Simulation summary

At the r²SCAN level, PtIn (space group #194) shows an EFG tensor eigenvalue Vzz for Pt of -39.1 ×10²¹ V/m² and an EFG asymmetry parameter η at the Pt site of 0.00. At the HSE06+SOC level, electron carriers in PbBi4Te7 (space group #164) shows a Seebeck coefficient at 600 K and a carrier concentration of 1e+18 cm⁻³ of 4 μV/K. According to r2SCAN0, cubic Laves phase HfV2 has a formation energy from the elements of -0.27 eV/atom. At the r2SCAN+SOC level, Cr2AlB2 (space group #127) shows a magnetocrystalline anisotropy K of 0.23 MJ/m³ and a magnetocrystalline anisotropy energy of 0.033 meV per magnetic atom. At the HSE06+SOC level, p-type conduction in Ba2MgS3 (space group #62) shows a maximum S²σ/τ at 300 K for abs(S) ≥ 100 μV/K of 5.8 ×10¹⁰ W/(m K² s). According to r²SCAN, Ga3AlN4 (space group #8) has an rms vibrational amplitude of Ga in the a direction at 298 K of 0.057 Å, an rms vibrational amplitude of Ga in the b direction at 298 K of 0.056 Å, a 298 K rms displacement ⟨u_c²⟩^(1/2) of gallium atoms of 0.056 Å, an rms vibrational amplitude of Al in the a direction at 298 K of 0.058 Å, an rms vibrational amplitude of Al in the b direction at 298 K of 0.056 Å and a 298 K rms displacement ⟨u_c²⟩^(1/2) of aluminum atoms of 0.056 Å. According to HSE06+SOC, electron carriers in Na6Ge2S7 (space group #15) has a Seebeck coefficient at 600 K and a carrier concentration of 1e+21 cm⁻³ of 4 μV/K. According to evGW0, Cs2AgInCl6 double perovskite (space group Fm-3m) (on the r2SCAN+rVV10 structure) has a calculated direct band gap of 3.68 eV. According to r²SCAN, Co/CdSe(000-1) has an interface energy of 1.28 J/m^2. At the r²SCAN level, the 197Au Mössbauer spectrum of Ca4PtAgAu2 (space group R-3m) shows an Au quadrupole splitting of 0.02 mm/s. At the r²SCAN level, ZnGa2SeS3 (space group #1) shows an rms vibrational amplitude of Zn in the a direction at 298 K of 0.105 Å, an rms vibrational amplitude of Zn in the b direction at 298 K of 0.103 Å, a 298 K rms displacement ⟨u_c²⟩^(1/2) of zinc atoms of 0.107 Å, an rms vibrational amplitude of Ga in the a direction at 298 K of 0.097 Å, an rms vibrational amplitude of Ga in the b direction at 298 K of 0.097 Å and a 298 K rms displacement ⟨u_c²⟩^(1/2) of gallium atoms of 0.092 Å. At the r²SCAN level, Rb2KPuF6 (space group P21/c) shows a calculated band gap including spin-orbit coupling of 1.24 eV.